Calculated properties

crystal & symmetry & functional & remark & reaction exothermicity with solid nickel [eV per Ni atom] \\
\hline
orthorhombic Ir2HfSi & No. 62 & r2SCAN meta-GGA & the crystal is unstable & 0.56 \\